Calculated properties

Within PET-OMat-S (machine-learned potential), the (11-20) facet of WC-type NbN in P-6m2 (7.4 Å thin film) is found to have a surface energy γ of 2.73 J m-2.

Within r²SCAN, the (0001) surface of TaCo3 in R-3m (4.1 Å film) is found to have a vacuum work function of 4.90 eV.

A 2D sheet of S1 Se5 Ti1 W2 was studied in GFN1-xTB (tight binding), where its alloy formation energy referenced to the corresponding Ti3SSe5 and W3SSe5 sheets equals 66.36 meV/atom.

Within GGA-PBEsol, Al1 Ga3 P4 in Pmm2 is found to have an a of 3.850 Å, a length of lattice vector b of 7.701 Å and a length of lattice vector c of 5.444 Å.

Within PET-OMat-S+D3(BJ) (machine-learned potential), Bi1 Sb1 Se1 Te2 in P2/m is found to have a V/N of 30.7 Å³/atom.

Within PBE0@PBE, a neutral O interstitial in diamond cubic Si in Fd-3m (32-atom cell) is found to have a calculated maximum gap around the Fermi energy of 1.694 eV and a calculated electronic gap between occupied and empty levels of 1.694 eV. When undoped Si (cubic, Fd-3m) is measured, the band gap is 1.12 eV (298 K).

Within r²SCAN, a Cl-for-Se substitution (site 4 of 5) in Pt3 Se5 Te1 in P3m1 (doped with 5% chlorine) is found to have a DOS near EF (about ±0.4 eV) of 0.289 states/eV per atom.

A 2D sheet of O1-NiO2 (4L) was studied in PBE+D3(BJ), where its ionisation energy equals 7.98 eV.

The (010) facet of Cd1 S1 Se1 Zn1 in Pmc21 (21.1 Å thin film) was studied in r²SCAN, where its surface energy γ equals 0.42 J m-2.

The (001) facet of cubic TiC (17.2 Å thin film) was studied in GGA-PBE, where its DOS near EF (about ±0.2 eV) equals 0.142 states/eV per atom.

Within GGA-PBE, the (110) facet of Al1 Mn3 Zn2 in P4/mmm (3.9 Å thin film) is found to have a surface energy γ of 1.61 J m-2.

Within r²SCAN+rVV10, Co6 Si6 Zr1 in P6/mmm (remark: doubtful: the average over energy may be far from the value at the Fermi level itself, and can even change the other way) is found to have a DOS near EF (about ±0.4 eV) of 0.509 states/eV per atom.